A15 Cr3Pt, external pressure of 3 GPa
functional: DFT-r2SCAN
mean density of states in a window of roughly ±0.2 eV centred on EF: 1.422 states/eV per atom

InCl (Cmcm, no. 63), (001) biaxial strain, ε = +1.5%
functional: DD-RSH-CAM
calculated energy band gap: 2.01 eV

Ba3Lu2S6 (I4/mmm, no. 139)
functional: r2SCAN+D3(BJ)-ATM
lowest optical-branch frequency at the BZ center (negative for an imaginary mode): 34.25 1/cm
average high-frequency dielectric constant: 4.885
zero-frequency electronic refractive index (directional average): 2.210

LaNiBi (F-43m)
functional: PET-OMat-S (machine-learned potential)
isotropic shear modulus μ (Hill approximation): 37.10 GPa
E_VRH: 93.90 GPa
elastic stiffness coefficient c11: 151.2 GPa
elastic stiffness coefficient c12: 24.44 GPa
elastic stiffness coefficient c44: 25.52 GPa
Poisson's ratio νH in the Hill approximation: 0.265